First-principles data

CCSD(T)//ωB97X-D3(BJ) gives the ionizing collision of an electron with a free SiHFBr molecule producing SiHBr + F⁺ + 2e (remark: not checked against measurements) a thermochemical threshold at 0 K of 22.38 eV.
B2GP-PLYP-D3(BJ)//ωB97X-D3(BJ) gives the gas-phase dissociative ionization e⁻ + TeMe(NCO) → TeMe + NCO⁺ + 2 e⁻ (remark: not checked against measurements) a thermochemical threshold at 0 K of 14.36 eV.
r2SCAN-D4//ωB97X-D3(BJ) predicts that the gas-phase ion-pair formation e⁻ + AcOtBu → tBu⁺ + OAc⁻ + e⁻ (parent molecule: tert-butyl acetate) (remark: not checked against measurements) has a thermochemical threshold at 0 K of 7.08 eV.
ωB97M-V//ωB97X-D3(BJ) gives the gas-phase ion-pair formation e⁻ + PO → P⁺ + O⁻ + e⁻ (remark: not checked against measurements) a thermochemical threshold at 0 K of 15.01 eV.
PBE0-D3(BJ)//ωB97X-D3(BJ) predicts that the gas-phase dissociative electron attachment e⁻ + HfCl3(OEt) → HfCl3 + OEt⁻ (remark: not checked against measurements) has a thermochemical threshold at 0 K of 3.72 eV.
ωB97M-V//ωB97X-D3(BJ) gives the gas-phase dissociative electron attachment e⁻ + Rh(OAc)3 → Rh(OAc)2 + OAc⁻ (remark: not checked against measurements) a thermochemical threshold at 0 K of -0.22 eV.
ωB97M-V//ωB97X-D3(BJ) predicts that the gas-phase ion-pair formation e⁻ + SeO2Cl → SeO2⁺ + Cl⁻ + e⁻ (remark: not checked against measurements) has a thermochemical threshold at 0 K of 8.59 eV.
B2GP-PLYP-D3(BJ)//ωB97X-D3(BJ) predicts that the gas-phase dissociative ionization e⁻ + InF3(SMe2) → InF2(SMe2) + F⁺ + 2 e⁻ (remark: not checked against measurements) has a thermochemical threshold at 0 K of 22.05 eV.
r2SCAN-D4//ωB97X-D3(BJ) predicts that the gas-phase dissociative ionization e⁻ + Mo(EtCp)(CO) → Mo(EtCp) + CO⁺ + 2 e⁻ (remark: not checked against measurements) has a thermochemical threshold at 0 K of 16.31 eV.
ωB97M-V//ωB97X-D3(BJ) gives gas-phase dissociative electron capture by [GeF4(py)] producing F⁻ and neutral [GeF3(py)] (py: pyridine) (remark: not checked against measurements) a thermochemical threshold at 0 K of 1.99 eV.
B2GP-PLYP-D3(BJ)//ωB97X-D3(BJ) gives the F⁻ + SiHBr⁺ ion-pair channel of gas-phase SiHFBr under electron impact (remark: not checked against measurements) a thermochemical threshold at 0 K of 10.64 eV.
B2GP-PLYP-D3(BJ)//ωB97X-D3(BJ) gives the gas-phase electron-impact dissociative ionization Co(allyl) + e⁻ → allyl⁺ + Co + 2e⁻ (remark: not checked against measurements) a thermochemical threshold at 0 K of 9.81 eV.
PBE0-D3(BJ)//ωB97X-D3(BJ) gives the gas-phase dissociative ionization e⁻ + TaCl5(NMe3) → TaCl5⁺ + NMe3 + 2 e⁻ (remark: not checked against measurements) a thermochemical threshold at 0 K of 11.14 eV.
ωB97M-V//ωB97X-D3(BJ) predicts that the gas-phase dissociative electron attachment e⁻ + GeMeF2 → GeMeF⁻ + F (remark: not checked against measurements) has a thermochemical threshold at 0 K of 3.21 eV.
PBE0-D3(BJ)//ωB97X-D3(BJ) gives the reaction TiCl(OH)(g) + e⁻ → TiCl(g) + OH⁺(g) + 2e⁻ (remark: not checked against measurements) a thermochemical threshold at 0 K of 18.06 eV.
ωB97M-V//ωB97X-D3(BJ) gives the gas-phase dissociative electron attachment e⁻ + AlCl3(CO) → AlCl3⁻ + CO (remark: not checked against measurements) a thermochemical threshold at 0 K of -0.78 eV.
PBE0-D3(BJ)//ωB97X-D3(BJ) gives the gas-phase DEA channel MoCl5(AsH3) + e⁻ → MoCl5⁻ + AsH3 (remark: not checked against measurements) a thermochemical threshold at 0 K of -3.61 eV.
B2GP-PLYP-D3(BJ)//ωB97X-D3(BJ) gives CrBr(g) + e⁻ → Cr⁻(g) + Br(g) (remark: not checked against measurements; includes a large, rough spin-orbit shift) a thermochemical threshold at 0 K of 2.86 eV.
PBE0-D3(BJ)//ωB97X-D3(BJ) gives the ionizing collision of an electron with a free CClBr2 molecule producing CBr2 + Cl⁺ + 2e (remark: not checked against measurements) a thermochemical threshold at 0 K of 16.14 eV.
CCSD(T)//ωB97X-D3(BJ) gives the dissociative attachment process e + GeFCl2 → Cl⁻ + GeFCl in the gas phase (remark: not checked against measurements) a thermochemical threshold at 0 K of -1.78 eV.
B2GP-PLYP-D3(BJ)//ωB97X-D3(BJ) predicts that dissociative electron capture by gaseous SnBrI2 to give SnI2⁻ and atomic bromine (remark: not checked against measurements) has a thermochemical threshold at 0 K of -0.29 eV.
CCSD(T)//ωB97X-D3(BJ) gives the gas-phase ion-pair formation e⁻ + GeH3(SiMe3) → GeH2(SiMe3)⁺ + H⁻ + e⁻ (remark: not checked against measurements) a thermochemical threshold at 0 K of 9.72 eV.
r2SCAN-D4//ωB97X-D3(BJ) predicts that the dissociative attachment process e + TaOCl2 → O⁻ + TaCl2 in the gas phase (remark: not checked against measurements; a ground state's spin is unsure) has a thermochemical threshold at 0 K of 6.75 eV.
r2SCAN-D4//ωB97X-D3(BJ) predicts that the gas-phase dissociative electron attachment e⁻ + Co(CO)3(NO) → Co(CO)2(NO)⁻ + CO (remark: not checked against measurements) has a thermochemical threshold at 0 K of -0.12 eV.
ωB97M-V//ωB97X-D3(BJ) predicts that the gas-phase dissociative ionization e⁻ + NbFCl2 → NbFCl⁺ + Cl + 2 e⁻ (remark: not checked against measurements) has a thermochemical threshold at 0 K of 12.41 eV.
ωB97M-V//ωB97X-D3(BJ) predicts that the gas-phase dissociative ionization e⁻ + AlCl3(SMe2) → AlCl2(SMe2) + Cl⁺ + 2 e⁻ (remark: not checked against measurements) has a thermochemical threshold at 0 K of 18.34 eV.
PBE0-D3(BJ)//ωB97X-D3(BJ) gives the ionizing collision of an electron with a free ZrCl(NH2)3 molecule producing Zr(NH2)3 + Cl⁺ + 2e (remark: not checked against measurements) a thermochemical threshold at 0 K of 18.14 eV.
PBE0-D3(BJ)//ωB97X-D3(BJ) predicts that the gas-phase dissociative ionization e⁻ + Ta(NtBu)F → Ta(NtBu) + F⁺ + 2 e⁻ (remark: not checked against measurements) has a thermochemical threshold at 0 K of 23.55 eV.
r2SCAN-D4//ωB97X-D3(BJ) gives the gas-phase ion-pair formation e⁻ + BHFCl → BHCl⁺ + F⁻ + e⁻ (remark: not checked against measurements) a thermochemical threshold at 0 K of 11.53 eV.
PBE0-D3(BJ)//ωB97X-D3(BJ) predicts that the gas-phase EI fragmentation Be(OH) + e⁻ → [OH]⁺ + Be + 2e⁻ (remark: not checked against measurements) has a thermochemical threshold at 0 K of 17.62 eV.
ωB97M-V//ωB97X-D3(BJ) gives the gas-phase dissociative electron attachment e⁻ + TeH(iPr) → TeH + iPr⁻ (remark: not checked against measurements) a thermochemical threshold at 0 K of 2.30 eV.
r2SCAN-D4//ωB97X-D3(BJ) gives the gas-phase dissociative ionization e⁻ + NbFCl → NbCl + F⁺ + 2 e⁻ (remark: not checked against measurements) a thermochemical threshold at 0 K of 23.94 eV.